Computed values

dimer-reconstructed Si(100)-(2×1) surface with each dimer atom capped by one I, etch step (*Si)2(*SiI)SiI + Br(g) → (*Si)2SiIBr + *SiI• (Br• breaking the Si-Si dimer bond), 1.18 nm² surface cell
functional: r²SCAN+rVV10
remark: not checked against measurements; includes the strain of a crowded layer; without the halogen atom's spin-orbit coupling
reactant adsorption energy before reaction (negative means binding): -0.75 eV